* fluorite-type strontium chloride, biaxially strained by +2.4% in the (111) plane: r2SCAN meta-GGA (remark: without LO-TO splitting) highest Γ-point phonon frequency 181 cm⁻¹
* orthorhombic FrRb3TeSe in No. 24: DFT (PBEsol) highest Γ-point phonon frequency of the simulation cell 97.15 cm⁻¹, formation energy referenced to the P-4m2 phases of FrRb3Te2 and FrRb3Se2 5.273 meV/atom
* orthorhombic BaPb2F6 in No. 71: SCAN calculated band gap 4.85 eV
* rhombohedral InGa4As3Sb2 in No. 160: HISS volume per atom 25.9 Å^3/atom
* Sc2Ga2InN5 in Immm: HSE06 hybrid DFT (remark: doubtful: the cell and its end members may not have kept one structure) formation energy referenced to the Immm phases of Sc4InN5 and Ga4InN5 38.11 meV/atom
* monoclinic HgZn3S2Se2 in No. 6, uniaxial strain ∥ [100]: +1%: Stillinger-Weber (force field) wavenumber of the lowest-lying optical phonon at the Brillouin zone centre (negative if imaginary) 65.29 cm⁻¹
* monoclinic CsGeF3 in No. 11: DFT (PBEsol) mean high-frequency relative permittivity 2.459, long-wavelength index of refraction (isotropic average) 1.568
* GeSi10C in P3m1: AM05 volume per atom 18.6 Å^3/atom
* rhombohedral In5NP2As2 in No. 160: PET-MAD-S 1.6+D3(BJ) (machine-learned potential) wavenumber of the lowest-lying optical phonon at the Brillouin zone centre (negative if imaginary) 33.08 cm⁻¹
* rhombohedral NiZrF6 in No. 148: r2SCAN meta-GGA net magnetization 0.25 Bohr magnetons per atom
* monoclinic MgCuGaSe3 in No. 8: TM calculated direct gap Eg,dir 0.412 eV
* BeCd2ZnTe4 in R3m, +2% biaxial strain in the (0001) plane: PET-OMAD-S (machine-learned potential) strain energy per atom 5.409 meV/atom, average of the two in-plane principal stresses (tension taken as positive) 1.455 GPa